DFT results

Crystal, Symmetry, Case, Theory, Remark, Result
Hf2InC MAX phase, P63/mmc, -, HSE06 hybrid DFT, -, V/N 17.6 Å³/atom
gold iridium sulfide AuIrS2, "R-3m, No. 166", -, DFT (PBEsol), -, effective mass of electrons 0.37 m0
tin cadmium zinc telluride SnCd2Zn2Te5, "R3m, No. 160", -, evGW0@r2SCAN, -, theoretical lowest direct bandgap 1.553 eV
sodium cesium niobium oxide Na2CsNbO4, "I-42m, No. 121", -, r2SCAN meta-GGA, doubtful, reciprocal of the direction-averaged inverse hole effective mass 2.449 m0
Zr2VFe3 intermetallic, "R-3m, No. 166", -, DFT (PBEsol), -, V/N 14.0 Å³/atom
Ag2AuSn2 intermetallic, "P3m1, No. 156", external pressure of 3 GPa, r2SCAN meta-GGA, -, V/N 21.3 Å³/atom
strontium palladium platinum antimonide Sr2PdPtSb2, "Pc, No. 7", -, SOGGA, -, V/N 25.9 Å³/atom
tantalum niobium molybdenum carbide Ta2NbMo3C3, "P3m1, No. 156", -, DFT-LDA, -, E_form -0.42 eV/atom